Computed values

Formula & Symmetry & System & Functional & Work function Φ [eV] \\
\hline
Zr9C4O2(20-1) surface & C2/m & - & r²SCAN & 3.99 \\
Bi3CuZr5(0001) surface & P63/mcm & - & r2SCAN+rVV10 & 3.40 \\
V5GeSi2(112) surface & I4/mcm & - & r²SCAN & 3.87 \\
K3As2Te4(10-1) surface & C2/c & - & r²SCAN & 4.75 \\
CoZrP(013) surface & Pnma & nonmagnetic calculation & r2SCAN+rVV10 & 3.86 \\
Sn2CuPd6(110) surface & P42/mnm & - & r²SCAN & 4.67 \\
Pd3Mg2Y3(130) surface & Cmcm & - & r²SCAN & 3.55 \\
BaSrSb3 & Pnna & (001) surface & r2SCAN+rVV10 & 3.50 \\
Bi4Zn3Sb2(111) surface & P-1 & - & PBEsol & 4.18 \\
TaSe4(210) surface & P4/mcc & - & r²SCAN & 4.47 \\
Ca3CuAg2 & Pnma & (101) surface & r2SCAN+rVV10 & 2.86 \\
Sc6BiS4(130) surface & Cmcm & - & r2SCAN+rVV10 & 3.15 \\
Al3TaZr4(301) surface & I4/mcm & - & r²SCAN & 3.78 \\
AlRe3Hf4(112) surface & Pmmm & - & r²SCAN & 4.53 \\
Ag5PtCa6(100) surface & Cmmm & - & r²SCAN & 2.77 \\
Al5Pd2Sr(001) surface & Immm & - & r²SCAN & 3.23 \\
MoNbC(110) surface & Fdd2 & - & r²SCAN & 3.60 \\
CoEr6Te2(011) surface & Amm2 & - & r2SCAN+rVV10 & 3.11 \\
NbTi2Si(100) surface & P42/n & - & r²SCAN & 3.86 \\
Pd5Si2(11-1) surface & C2/c & - & r²SCAN & 4.70 \\
Hf2Pd2In & P4/mbm & (210) surface & r²SCAN & 4.34 \\
Fe7V6(01-15) surface & R-3m & - & r²SCAN & 4.15 \\
Ga6Co5Fe(110) surface & Immm & - & r²SCAN & 4.52 \\
Ga2Pd8Te(031) surface & Imma & - & r²SCAN & 4.75 \\